Simulation summary

La2TaNb3Au4 [C222] by DFT-PBEsol → formation energy -0.14 eV/atom
Pb5S2Se3 [I4/mmm] by MACE-MPA-0 (machine-learned potential) → formation energy -0.56 eV/atom
NiCo2Pt [P4/mmm] by r2SCAN+rVV10 → formation energy -0.12 eV/atom
TiIr2Al [I4/mmm] by r2SCAN+SOC → formation energy -1.06 eV/atom